Calculated properties

According to r2SCAN+rVV10, La5Fe2B6 (R-3m) has a shear modulus G of 58 GPa and a Young's modulus E of 133 GPa.

According to r²SCAN, Hf2Nb2C3 (R-3m) has a phonon-limited electrical resistivity at 300 K in the lowest-resistivity direction of 18.96 μΩ·cm, a ratio of the largest to the smallest principal resistivity of 1.18, a r2SCAN electron-phonon resistivity at 77 K in the Ziman approximation of 1.79 μΩ·cm, a phonon-limited temperature coefficient of resistivity α (r2SCAN, 300 K) of 0.465 % per K, a Drude relaxation time at 300 K (r2SCAN) of 15.7 fs and a r2SCAN plasma frequency of 3.94 eV.

According to HSE06, In2Se2S (I41md) has a volume per atom of 34.4 Å3/atom.

According to r2SCAN's bands fitted to HSE06's (with spin-orbit coupling), AgCd2AlS4 (Pmn21) (temperature: 600, bands: hse06, carriers: holes, doping: 19) has a HSE06+SOC band gap of the bands used of 2.64 eV.

At the r²SCAN level, the (10-10) surface of LiAg6F12 (R-3) shows a γ_surf of 0.32 J/m^2.

According to r²SCAN, NbV2S (I-42m) has a net magnetic moment μ of 0.00 μB per atom.

According to r²SCAN, M-fergusonite erbium orthoniobate has a volume per atom of 12.0 Å3/atom.

At the Boltzmann equation in the hybrid HSE06 level, Sc3AsTe3 (P21/m) (remark: without scattering by electrons) shows a ratio of largest to smallest principal lattice thermal conductivity at 300 K from the phonon Boltzmann equation at the HSE06 level of 2.05, a HSE06-BTE phonon thermal conductivity at 300 K, minimised over all directions of 2.63 W/m-K, a HSE06-BTE ⟨κ_l⟩ at 300 K of 3.66 W/m-K and a κ_l,avg (HSE06, T = 300 K, grain size 20 nm) of 1.45 W/m-K.

At the r²SCAN level, Sr5Cr2N7 (P-1) shows a shear modulus G of 44 GPa and a Young's modulus E of 113 GPa.

According to r²SCAN, Y4Ni2InSi4 (C2/m) has a crystal density of 5.55 g/cm3, an E_compound − E_competing phases of 3 meV atom⁻¹, a cohesive energy of 5.11 eV per atom and a Fermi-level density of states of 0.30 per eV per atom.

At the phonons alone in r2SCAN, at 300 K level, Sc3CO2 (Immm) shows an electron λ_mfp (300 K, r2SCAN) of 12.0 nm.

At the Boltzmann equation in the hybrid HSE06, with Mg's mass set to 114.8 level, MgVO3 (Cmcm) (temperature: 300, grain: 50, mass of: Mg, mass: 114.8) (remark: without scattering by spins) shows an average lattice thermal conductivity at 300 K from the Boltzmann transport equation (HSE06, mass of one element changed) of 11.96 W/m-K, a lattice thermal conductivity along the most conductive direction at 300 K from the Boltzmann transport equation (HSE06, atomic mass of one element changed) of 14.13 W/m-K, a lattice thermal conductivity along the least conductive direction at 300 K (BTE, HSE06, atomic mass of one element changed) of 9.31 W/m-K, a κ_ph along the most conductive direction divided by κ_ph along the least conductive at 300 K (Peierls–Boltzmann equation, HSE06, one element's mass artificially changed) of 1.52, a HSE06-BTE mean phonon thermal conductivity κ_ph at 300 K with no isotope disorder and the mass of one element substituted of 12.19 W/m-K and an a-axis phonon thermal conductivity κ_ph at T = 300 K from HSE06 Boltzmann transport with one element's mass artificially changed of 12.45 W/m-K.

According to r²SCAN, Na8Sn (I4/mmm) has a crystal density of 1.69 g/cm3, an E_compound − E_competing phases of 47 meV atom⁻¹, a cohesive energy of 1.38 eV per atom and a Fermi-level density of states of 0.39 per eV per atom.

According to AMSET without the carriers' screening of phonons (r2SCAN's bands fitted to HSE06's, with spin-orbit coupling), Sr2PBr (R-3m) has a fraction of hole scattering due to polar phonons in the pure crystal at 900 K of 93 %, a p-type power factor anisotropy at 900 K (AMSET, best-axis peak over worst-axis value at the same doping) of 26.7, a maximum p-type power factor along the best axis at 900 K from AMSET of 6.2 μW/(cm K²), a hole conductivity σ_p from AMSET (10¹⁹ holes/cm³, 900 K) of 1 S/cm and an AMSET-calculated mobility at 900 K for a hole concentration of 10¹⁹ cm⁻³ of 0.0 cm2/V·s.

According to HSE06, half-Heusler ErNiBi (F-43m) (temperature: 300) has a HSE06 BTE lattice thermal conductivity κ_L in the best-conducting direction at 300 K of 11.74 W/m-K, a HSE06-BTE average κ_lat at 300 K with no isotope scattering of 11.87 W/m-K, a fractional four-phonon scattering rate Γ_4/Γ_tot of heat-carrying phonons at 300 K from the HSE06 Boltzmann transport equation (BTE) of 7.0 %, a Λ_50 at 300 K (phonon BTE, HSE06) of 36.0 nm, a κ_L along a at 300 K (HSE06, BTE) of 11.74 W/m-K and a κ_lat along the b axis at 300 K from the phonon Boltzmann equation in HSE06 of 11.74 W/m-K.

At the r²SCAN level, Zr5CdPb3 (P63/mcm) shows a formation energy per atom of -0.35 eV per atom.